{"formula": "Sr2CaTe3", "sg": "Immm", "xc": "r2SCAN+rVV10", "mean on-site interatomic force constant (IFC) for Sr [N/m]": 69, "mean on-site interatomic force constant (IFC) for Ca [N/m]": 53, "mean on-site interatomic force constant (IFC) for Te [N/m]": 69}
{"formula": "AgZnInSe3", "sg": "Cm, no. 8", "case": "free carriers (electrons)", "xc": "r2SCAN+SOC", "remark": "The undoped crystal's own electrons and holes change the coefficient by 10 μV/K or more up to 10¹⁸ per cm³ at 600 K and up to 10¹⁸ at 900 K, and the second set's often at heavier doping and lower temperature too. Those values hang on the gap, and on giving electrons and holes the same relaxation time. r2SCAN usually makes a gap too narrow. HSE06 gives these bands a gap of 0.93 eV", "thermopower S with 1e+18 carriers/cm³ at 900 K [uV/K]": -166, "thermopower S with 1e+19 carriers/cm³ at 900 K [uV/K]": -158, "thermopower S with 1e+20 carriers/cm³ at 900 K [uV/K]": -63}
{"formula": "Na14Mn2O9", "sg": "P-3", "xc": "r2SCAN+U", "ΔE_hull [meV atom⁻¹]": 0.0, "ρ_calc [g/cc]": 2.71}
{"formula": "SrPb2O2Se", "sg": "P21/m", "case": "at 300 K", "xc": "r2SCAN meta-GGA", "frequency ω at which the normalized cumulative κL reaches 50% [1/cm]": 34, "frequency ω at which the normalized cumulative κL reaches 90% [1/cm]": 415}